Simulation summary

When Nb on Ir's site in amorphous Ir45Ta55 (mean over sites) is calculated with DFT (r2SCAN) (remark: not checked against measurements; a learned potential made the glass; only 2 sites gave a value), the substitution energy (against bulk Nb and bulk Ir) is 1.09 eV.
When a single Pd dopant replacing a host atom 4.3 Å under the Rh(111) surface is calculated with BEEF-vdW on rescaled rev-vdW-DF2 geometries (remark: the same calculation in rev-vdW-DF2 missed its lab check on pure metals), the substitution energy (Pd taken from solid Pd, Rh returned to solid Rh) is 0.33 eV.